DFT results

A (100) film of Mn3Ga2Al2 (about 8 Å thick (on the ordered crystal's own axes), with Tl for the outermost Al) was studied in r²SCAN, where its density of states N(E) averaged over approximately E_F ± 0.2 eV equals 0.474 states/eV per atom, its spin polarization near the Fermi level equals -28.61 % and its maximum local spin moment equals 3.821 Bohr magnetons.
the Au6Cu7(10-11) surface (R-3m) (12.6 Å thick layer) was studied in HSE (remark: doubtful: it includes the strain energy of another functional's geometry), where its specific surface energy equals 1.03 J/m^2.
MgCu2O4 (Imma) was studied in r2SCAN+D3(BJ)-ATM (remark: doubtful), where its density of states N(E) averaged over approximately E_F ± 0.4 eV equals 0.462 states/eV per atom and its maximum local spin moment equals 0.677 Bohr magnetons.
Within r²SCAN, Mo at the Fe position (next to 12 Ni) in MnFe3Ni8 (F222) (1 out of 9) is found to have a substitution energy E_sub of 0.56 eV.
Within r²SCAN, the Hf3RhPd2Al3(10-10) surface (P-62m) (6.2 Å thick layer) is found to have a specific surface energy of 2.14 J/m^2.
Within r²SCAN, a (110) film of Pt3Pd2 (about 8 Å thick ({100} on the underlying cubic axes)) is found to have a density of states N(E) averaged over approximately E_F ± 0.2 eV of 1.611 states/eV per atom.
A slab model of the (001) surface of ordered Sc0.6Ga0.4N (slab thickness ca. 8 Å, Miller indices {110} in the underlying cubic lattice, Sb substitution at the outermost N positions) was studied in optB88-vdW, where its density of states N(E) averaged over approximately E_F ± 0.2 eV equals 0.602 states/eV per atom.
The (100) surface of TiPdNiAu (I-4m2) (5.8 Å film) was studied in r2SCAN+rVV10, where its calculated energy band gap equals 0.00 eV.
Within r2SCAN+D3(BJ), an ultrathin sheet of Hf3S3Se2Te (R3) (1-layer-thick film) is found to have an ionization potential of 5.72 eV.
Within r2SCAN+D3(BJ), Nb4C2SiGe (P-6m2) is found to have a density of states N(E) averaged over approximately E_F ± 0.2 eV of 0.337 states/eV per atom.
the Co4NiCu(11-20) surface (P3m1) (7.4 Å thick layer) was studied in HSE (remark: doubtful: the run may have ended in a false, metastable or unconverged electronic or spin state), where its WF equals 4.34 eV.
the Ti4TaRu5(101) surface (P4/mmm) (12.0 Å thick layer) was studied in GAM, where its WF equals 3.59 eV.
the K2SiH6(11-20) surface (P-3m1) (7.9 Å thick layer) was studied in HSE, where its ionization potential equals 4.41 eV.
Within HSE, the Ti3Pt3Ge2Si(100) surface (Imm2) (6.2 Å thick layer) is found to have a WF of 4.26 eV.
Within PET-OMat-S (machine-learned potential), neutral interstitial La in BaLaTi2O5 (P4/mmm) (vs. pure elements, 36 atoms/cell) is found to have an E_form of 7.72 eV.
ordered PbSe0.8Te0.2 (I4/mmm) was studied in BEEF-vdW, where its harmonic average of the effective mass of holes over crystal directions equals 0.161 m_e.